Calculated properties

a fit to the RPA's screening (on r²SCAN's bands) run on Na2PdSe2 (Cmc21) finished: inverse range of the screening = 1.16 Å⁻¹
a fit to the RPA's screening (on r²SCAN's bands) run on Ag2 Cd1 Ge1 S3 Se1 (Pc, No. 7) finished: inverse range of the screening = 1.23 Å⁻¹
a fit to the RPA's screening (on r²SCAN's bands) run on BaCuMgInSe4 (I-4) finished: inverse range of the screening = 1.19 Å⁻¹
a fit to the RPA's screening (on r²SCAN's bands) run on Mg3 S2 Se1 (Immm, No. 71) finished: inverse range of the screening = 1.27 Å⁻¹
a fit to the RPA's screening (on r²SCAN's bands) run on ordered Mg0.5Zn0.5O (I4_1/amd, No. 141) finished: inverse range of the screening = 1.48 Å⁻¹
a fit to the RPA's screening (on r²SCAN's bands) run on Mg1 O6 Pd1 Te1 (Pnc2, No. 30) finished: inverse range of the screening = 1.39 Å⁻¹
a fit to the RPA's screening (on r²SCAN's bands) run on WTeF4 (I4mm) finished: inverse range of the screening = 1.21 Å⁻¹
a fit to the RPA's screening (on r²SCAN's bands) run on F1 Ga2 Lu1 Mg1 Se6 Sr1 (P312, No. 149) finished: inverse range of the screening = 1.20 Å⁻¹
a fit to the RPA's screening (on r²SCAN's bands) run on W3Cl2F14 (P-1) finished: inverse range of the screening = 1.29 Å⁻¹
a fit to the RPA's screening (on r²SCAN's bands) run on HgCd2F6 (P-3m1) finished: inverse range of the screening = 1.46 Å⁻¹
a fit to the RPA's screening (on r²SCAN's bands) run on Al1 Na3 Te3 (Cmce, No. 64) finished: inverse range of the screening = 1.06 Å⁻¹
a fit to the RPA's screening (on r²SCAN's bands) run on monoclinic Ga2S3 (Cc) finished: inverse range of the screening = 1.25 Å⁻¹
a fit to the RPA's screening (on r²SCAN's bands) run on kyawthuite (BiSbO4) finished: inverse range of the screening = 1.38 Å⁻¹
a fit to the RPA's screening (on r²SCAN's bands) run on 2H-MoTe2 (P63/mmc) finished: inverse range of the screening = 1.30 Å⁻¹
a fit to the RPA's screening (on r²SCAN's bands) run on F24 Ge1 Mg2 Zn9 (C2/m, No. 12) finished: inverse range of the screening = 1.42 Å⁻¹
a fit to the RPA's screening (on r²SCAN's bands) run on Sc2 Se2 Te1 (C2, No. 5) finished: inverse range of the screening = 1.23 Å⁻¹
a fit to the RPA's screening (on r²SCAN's bands) run on Ag4 O4 S1 Te1 (P2_13, No. 198) finished: inverse range of the screening = 1.29 Å⁻¹
a fit to the RPA's screening (on r²SCAN's bands) run on MgZnS2 (I-42d) finished: inverse range of the screening = 1.23 Å⁻¹
a fit to the RPA's screening (on r²SCAN's bands) run on Be3 Te4 Zn1 (P3m1, No. 156) finished: inverse range of the screening = 1.20 Å⁻¹
a fit to the RPA's screening (on r²SCAN's bands) run on ZnSc3InGa4TiO15 (P21) finished: inverse range of the screening = 1.42 Å⁻¹
a fit to the RPA's screening (on r²SCAN's bands) run on As2 S9 (R32, No. 155) finished: inverse range of the screening = 1.06 Å⁻¹
a fit to the RPA's screening (on r²SCAN's bands) run on O8 Pb2 Ti1 Zr1 (P2/c, No. 13) finished: inverse range of the screening = 1.38 Å⁻¹
a fit to the RPA's screening (on r²SCAN's bands) run on F1 Na1 O6 Sr6 (R-3, No. 148) finished: inverse range of the screening = 1.36 Å⁻¹
a fit to the RPA's screening (on r²SCAN's bands) run on ordered AlSb0.2As0.8 (I-4, No. 82) finished: inverse range of the screening = 1.17 Å⁻¹
a fit to the RPA's screening (on r²SCAN's bands) run on Mg2 N3 P1 (Cmc2_1, No. 36) finished: inverse range of the screening = 1.40 Å⁻¹
a fit to the RPA's screening (on r²SCAN's bands) run on Br1 I4 K1 Sn2 (Cmcm, No. 63) finished: inverse range of the screening = 1.02 Å⁻¹
a fit to the RPA's screening (on r²SCAN's bands) run on H7 P2 Si2 (P-1, No. 2) finished: inverse range of the screening = 1.14 Å⁻¹
a fit to the RPA's screening (on r²SCAN's bands) run on Sr2Ag2SeSF2 (Pmma) finished: inverse range of the screening = 1.33 Å⁻¹
a fit to the RPA's screening (on r²SCAN's bands) run on Mg1 Sr4 Te5 (R-3m, No. 166) finished: inverse range of the screening = 1.16 Å⁻¹
a fit to the RPA's screening (on r²SCAN's bands) run on TlGa11As12 (P3m1) finished: inverse range of the screening = 1.18 Å⁻¹
a fit to the RPA's screening (on r²SCAN's bands) run on F6 Mg1 Ni1 (R-3, No. 148) finished: inverse range of the screening = 1.38 Å⁻¹
a fit to the RPA's screening (on r²SCAN's bands) run on Bi1 O4 P1 (I4_1/amd, No. 141) finished: inverse range of the screening = 1.36 Å⁻¹